First-principles data

A surface N atom (bonded to 2 Si, and to F of the adsorbate; accepting an H bond from O; 1.4 Å below the adsorbate-free surface's top heavy atom) beside reacted F2 (split into HF (with H from the slab, with no bond to the surface) and F (on N)) on OH- and NH-covered beta-phase Si$_{3}$N$_{4}$(0001) (6.0 and 6.0 per nm², respectively) (coverage 0.67 × 10¹⁴ cm⁻²) was studied in r2SCAN on r2SCAN+rVV10 geometries (remark: the surface is metastable, as it has a lower form; other products may be lower; less sure, as electrons probably drifted into a level that the hole pulls down), where its q$_{Bader}$(N) with the core hole (hole charge included) equals -0.94 e.